## wurtzite GaN (P6$_{3}$mc, hexagonal), P$_{N}$-P$_{N}$ pair, charge +1, spin 1/2, about Cs symmetry, nucleus: Ga with 3 N at 1.92 to 1.93 Å and 1 P at 2.24 Å, 2.24 Å from the atom with the most spin, mean of 2 alike
DD-PBE0 on HSE06 geometries results
remark: this charge is never the stable one
quadrupole coupling eQVzz/h of ⁶⁹Ga: 14.6 MHz
net spin on the atom (in its Voronoi cell): 0.000 electrons

## β-Ga2O3 (C2/m), W on Ga's site, charge +1, spin 1, on the Ga site with 6 O at a mean 2.00 Å, about C1 symmetry, nucleus: Ga with 6 O at 1.91 to 2.13 Å, 3.13 Å from the atom with the most spin
r2SCAN on HSE06 geometries results
quadrupole coupling eQVzz/h of ⁶⁹Ga: 9.15 MHz
net spin on the atom (in its Voronoi cell): 0.015 electrons

## α-Al$_{2}$O$_{3}$, Cu$_{i}$-Ga$_{Al}$ pair, charge +2, spin 1/2, about C1 symmetry, nucleus: Ga with 6 O at 1.86 to 2.17 Å, part of the defect, 3.76 Å from the atom with the most spin
PBEsol on HSE06 geometries results
quadrupole coupling eQVzz/h of ⁶⁹Ga: 14.7 MHz
net spin on the atom (in its Voronoi cell): 0.003 electrons

## α-quartz SiO2 (P3221), Ga on Si's site next to Ge on Si's site, charge +1, spin 1, about C1 symmetry, nucleus: Ga with 4 O at 1.73 to 1.95 Å, part of the defect, 1.95 Å from the atom with the most spin
r2SCAN on HSE06 geometries results
quadrupole coupling eQVzz/h of ⁶⁹Ga: -52.1 MHz
net spin on the atom (in its Voronoi cell): -0.016 electrons